DFT results

| formula | symmetry | system | method | largest long-lived d-shell local moment in the paramagnetic state [μ_B] | max. d-shell μ_inst [μ_B] |
|---|---|---|---|---|---|
| HfCo4As2 | P42/mnm, tetragonal | Ga replacing As, on 1 of 8 sublattice sites | PBEsol+DMFT | 0.412 | 1.478 |